Simulation summary

HfNi7As2 (I4/mmm); r2SCAN meta-GGA; first-neighbor distance r(Ni–As): 2.35 Å; first-neighbor distance r(Hf–Ni): 2.62 Å
Au5Ge2Te7 (C2); r²SCAN+rVV10; first-neighbor distance r(Ge–Te): 2.63 Å; first-neighbor distance r(Au–Te): 2.67 Å